Computed values

Crystal	System	Theory	Remark	Result
breaking of the Ga–O bond in the Ga2O3 model compound Ga(OH)2(H2O)-OGa(OH)2(H2O) by the HO2⁻ ion (its O–O bond remaining unbroken) under aqueous conditions	microsolvated by 3 extra waters, 1 mol/L etchant, metal binds the entering ligand first	ωB97M-V/C-PCM//B3LYP-D4	this method missed its lab check; the change with temperature is unreliable; the metal has fewer neighbors than in many solids, so may react far more easily than its film; the metal may hold too few waters; ωB97M-V's barriers on metals are below measured ones; forms with a further bridge, which can be much lower, were left out	log10 k (Eyring, per bond, k in s⁻¹, 80 °C, 1 M etchant) 7.4
the aqueous cleavage of the Al-Sb bond of AlCl2(H2O)-SbH2 (a cluster model of AlSb) by HBr	3 further explicit waters, etchant at 1 mol/L, its parts already together, direct path with no adduct	LC-ωPBE-D3(BJ)/SMD//B3LYP-D4	this method missed its lab check; the change with temperature is unreliable; the metal has fewer neighbors than in many solids, so may react far more easily than its film; the metal may hold too few waters; ωB97M-V's barriers on metals are below measured ones	per-bond log10 TST rate (rate in s⁻¹) for 1 M preassociated etchant at T = 80 °C 5.7
oxidation by aqueous H2SO5 of the Si–H bond in SiGe modeled as a SiH2(GeH3)–H cluster	one-step oxidation mechanism, with 3 additional explicit waters, etchant as a preformed complex at 1 M	ωB97M-V/C-PCM//B3LYP-D4	this method missed its lab check; the change with temperature is unreliable; B3LYP-D4 and ωB97M-V disagree, so the saddle may be misplaced; probably too high, as this functional overestimates saddles with a long O-O bond	per-bond log10 TST rate (rate in s⁻¹) for 1 M preassociated etchant at T = 80 °C -11.8; per-bond log10 TST rate (rate in s⁻¹) for 1 M preassociated etchant at T = 130 °C -9.6
Si–Si bond cleavage in SiF3-SiH3 (a cluster model of silicon) via acid hydrolysis with aqueous H3O⁺	explicit solvation by 3 further H2O, 1 mol dm⁻³ etchant, by an associative mechanism	DLPNO-CCSD(T)/CBS//B3LYP-D4 plus ωB97M-V/SMD solvation	this method missed its lab check; the change with temperature is unreliable; probably too high, as the hydronium must stay beside the bond	log10 k (Eyring, per bond, k in s⁻¹, 80 °C, 1 M etchant) -16.2; log10 k (Eyring, per bond, k in s⁻¹, 160 °C, 1 M etchant) -12.8
H3PO4-promoted Si–O bond cleavage by water in the hafnium silicate cluster SiF3-OHf(OH)3 in aqueous solution	explicit solvation by 3 further H2O, 1 mol dm⁻³ etchant, by an associative mechanism	r2SCAN-D4/SMD//B3LYP-D4	this method missed its lab check; the change with temperature is unreliable; the metal has fewer neighbors than in many solids, so may react far more easily than its film; the metal may hold too few waters; forms with a further bridge, which can be much lower, were left out	log10 k (Eyring, per bond, k in s⁻¹, 80 °C, 1 M etchant) 5.7; log10 k (Eyring, per bond, k in s⁻¹, 160 °C, 1 M etchant) 6.8
the aqueous cleavage of the Si-N bond of Si(NH2)2(OH)-N(SiH3)2 (a cluster model of silicon nitride) by HO2⁻ (keeping its O-O bond)	3 further explicit waters, etchant at 1 mol/L, associative path	PBE0-D3(BJ)/SMD//B3LYP-D4	this method missed its lab check; the change with temperature is unreliable; ωB97M-V's Si-N barriers are far below those from measured etch rates	log10 k (Eyring, per bond, k in s⁻¹, 80 °C, 1 M etchant) 3.0
the aqueous cleavage of the Si-O bond of Si(OH)2F-OSiH3 (a cluster model of SiO2) by F⁻	2 further explicit waters, etchant at 1 mol/L, associative path	r2SCAN-D4/SMD//B3LYP-D4	this method missed its lab check; the change with temperature is unreliable	log10 k (Eyring, per bond, k in s⁻¹, 80 °C, 1 M etchant) 6.1
the aqueous cleavage of the In-N bond of In(NH2)2(NH3)-NHIn(NH2)2(NH3) (a cluster model of InN) by HF2⁻	3 further explicit waters, etchant at 1 mol/L, a path on which the metal first binds the new group	r2SCAN-D4/SMD//B3LYP-D4	this method missed its lab check; the change with temperature is unreliable; the metal has fewer neighbors than in many solids, so may react far more easily than its film; the metal may hold too few waters; ωB97M-V's barriers on metals are below measured ones; forms with a further bridge, which can be much lower, were left out	log10 k (Eyring, per bond, k in s⁻¹, 80 °C, 1 M etchant) 5.1
the aqueous oxidation of the Si-Si bond of SiH(OH)-Si on an edge of a ten-atom cage cut from silicon and capped with H, as on a (100) face (a cluster model of silicon) by peracetic acid with HF	3 further explicit waters, etchant at 1 mol/L, its parts already together, multistep oxidation	PBE0-D3(BJ)/SMD//B3LYP-D4	this method missed its lab check; the change with temperature is unreliable	per-bond log10 TST rate (rate in s⁻¹) for 1 M preassociated etchant at T = 80 °C 0.7
NH3-mediated Ge–Si bond hydrolysis in GeH2(OH)–SiH3 (SiGe cluster model) in water	explicit solvation by 3 extra waters, 1 molar etchant, direct channel, not via an adduct	ωB97M-V/C-PCM//B3LYP-D4	this method missed its lab check; the change with temperature is unreliable; ωB97M-V's barriers for Ge and SiGe are far above those from measured etch rates	log10 k (Eyring, per bond, k in s⁻¹, 80 °C, 1 M etchant) -7.4
aqueous-phase scission of the gallium–nitrogen bond in GaCl2(H2O)-NH2 (a molecular model for GaN) by HBr	reactants plus 3 explicit H2O, preformed etchant complex conc. 1 M, incoming group attaches to the metal first	LC-ωPBE-D3(BJ)/SMD//B3LYP-D4	this method missed its lab check; the metal has fewer neighbors than in many solids, so may react far more easily than its film; the metal may hold too few waters; ωB97M-V's barriers on metals are below measured ones	per-bond log10 TST rate (rate in s⁻¹) for 1 M preassociated etchant at T = 25 °C 3.6
aqueous oxidation of the Si-H bond in SiF3-H by H2O2 with HF	nonconcerted oxidation, 3 additional explicit H₂O, 1 M preformed etchant complex	PBE0-D3(BJ)/SMD//B3LYP-D4	this method missed its lab check; the change with temperature is unreliable	per-bond log10 TST rate (rate in s⁻¹) for 1 M preassociated etchant at T = 80 °C 2.2
the aqueous oxidation of the Ge-H bond of GeH(GeH3)2-H (a cluster model of germanium) by Cl2	3 further explicit waters, etchant at 1 mol/L, one-step oxidation	LC-ωPBE-D3(BJ)/SMD//B3LYP-D4	this method missed its lab check; the change with temperature is unreliable; rough, as its top isn't a saddle; ωB97M-V's barriers for Ge and SiGe are far above those from measured etch rates	log10 k (Eyring, per bond, k in s⁻¹, 80 °C, 1 M etchant) 8.8
Si–C bond breaking by HF molecules in aqueous solution for SiF3–CH2Cl, a cluster model of an unexposed or plasma-treated low-k dielectric film	explicit solvation by 3 further H2O, 1 mol dm⁻³ etchant, by an associative mechanism	DLPNO-CCSD(T)/CBS//B3LYP-D4 plus ωB97M-V/SMD solvation	this method missed its lab check; the change with temperature is unreliable	log10 k (Eyring, per bond, k in s⁻¹, 80 °C, 1 M etchant) -9.5
the aqueous cleavage of the Si-O bond of Si(OH)2-O in the ring Si(OH)2O(SiH2O)2 (a cluster model of strained SiO2) by HF with HCl	3 further explicit waters, etchant at 1 mol/L, its parts already together, associative path	LC-ωPBE-D3(BJ)/SMD//B3LYP-D4	this method missed its lab check; the change with temperature is unreliable	per-bond log10 TST rate (rate in s⁻¹) for 1 M preassociated etchant at T = 80 °C 2.2
rupture of the Si–Si bond in SiF3-SiH3 (a cluster representing silicon) by hydrolysis in aqueous medium with H3PO4 as promoter	explicit solvation by 3 further H2O, 1 mol dm⁻³ etchant, by an associative mechanism	LC-ωPBE-D3(BJ)/SMD//B3LYP-D4	this method missed its lab check; the change with temperature is unreliable	log10 k (Eyring, per bond, k in s⁻¹, 80 °C, 1 M etchant) -8.1; log10 k (Eyring, per bond, k in s⁻¹, 160 °C, 1 M etchant) -6.2
oxidation by aqueous H2O2 of the Si–H bond in SiGeSn modeled as a Si(SiH3)(SnH3)(OH)–H cluster	3 extra explicit waters, c(etchant) = 1 mol/L, oxidation in one step	r2SCAN-D4/SMD//B3LYP-D4	this method missed its lab check; the change with temperature is unreliable; another saddle is lower in this method; a lower path may exist	log10 k (Eyring, per bond, k in s⁻¹, 80 °C, 1 M etchant) -2.9
aqueous oxidation of the Si-P bond of SiH2(OH)-PH2 (a cluster model of phosphorus-doped silicon) by peracetic acid with HF	nonconcerted oxidation, 3 additional explicit H₂O, 1 M preformed etchant complex	PBE0-D3(BJ)/SMD//B3LYP-D4	this method missed its lab check; the change with temperature is unreliable; a lower path may exist	per-bond log10 TST rate (rate in s⁻¹) for 1 M preassociated etchant at T = 80 °C 0.3
Si-Ge bond breaking by HF2⁻(aq) in SiGe modeled as a SiH2(GeH3)-GeH3 cluster	no further explicit waters, etchant at 1 mol/L, associative path	LC-ωPBE-D3(BJ)/SMD//B3LYP-D4	this method missed its lab check; the change with temperature is unreliable; with so few waters the barrier may be far off; ωB97M-V's barriers for Ge and SiGe are far above those from measured etch rates	log10 k (Eyring, per bond, k in s⁻¹, 80 °C, 1 M etchant) -0.8
H3O⁺-mediated Si–N hydrolysis in the SiN_x cluster model Si(OH)3-NHSiH3 in aqueous acid	explicit solvation by 4 further H2O, 1 mol dm⁻³ etchant, by an associative mechanism	ωB97M-V/C-PCM//B3LYP-D4	this method missed its lab check; the change with temperature is unreliable; ωB97M-V's Si-N barriers are far below those from measured etch rates	log10 k (Eyring, per bond, k in s⁻¹, 80 °C, 1 M etchant) 6.2; log10 k (Eyring, per bond, k in s⁻¹, 160 °C, 1 M etchant) 5.4
SiF2-Si + H2SO5 reaction (aqueous Si-Si oxidation, Si(100) modeled as an edge of the H-terminated Si10 cage)	nonconcerted oxidation, 3 additional explicit H₂O, 1 M preformed etchant complex	ωB97M-V/C-PCM//B3LYP-D4	this method missed its lab check; the change with temperature is unreliable	per-bond log10 TST rate (rate in s⁻¹) for 1 M preassociated etchant at T = 80 °C -5.3; per-bond log10 TST rate (rate in s⁻¹) for 1 M preassociated etchant at T = 130 °C -4.4
the aqueous cleavage of the Ge-O bond of Ge(OH)3-OH by acid hydrolysis with H3O⁺	3 further explicit waters, etchant at 1 mol/L, associative path	ωB97M-V/C-PCM//B3LYP-D4	this method missed its lab check; the change with temperature is unreliable; probably too high, as the hydronium must stay beside the bond	log10 k (Eyring, per bond, k in s⁻¹, 80 °C, 1 M etchant) 4.3; log10 k (Eyring, per bond, k in s⁻¹, 160 °C, 1 M etchant) 4.0
Si(NH2)3-NH2 + H2O reaction in aqueous solution (Si–N cleavage, silicon nitride cluster model)	2 additional explicit water molecules, pure water, associative mechanism	ωB97M-V/C-PCM//B3LYP-D4	this method missed its lab check; the change with temperature is unreliable; ωB97M-V's Si-N barriers are far below those from measured etch rates	log10 of the pseudo-first-order Eyring rate constant per bond in s⁻¹ at 80 °C in pure water -0.6; log10 of the pseudo-first-order Eyring rate constant per bond in s⁻¹ at 160 °C in pure water 0.3
In-P bond breaking by OH⁻(aq) in InP modeled as an In(OH)2(H2O)-PH2 cluster	microsolvated by 4 additional H2O, c(etchant) = 1 mol/L, bond hydrolysis	r2SCAN-D4/SMD//B3LYP-D4	this method missed its lab check; the change with temperature is unreliable; the metal has fewer neighbors than in many solids, so may react far more easily than its film; the metal may hold too few waters; ωB97M-V's barriers on metals are below measured ones	log10 k (Eyring, per bond, k in s⁻¹, 80 °C, 1 M etchant) -1.5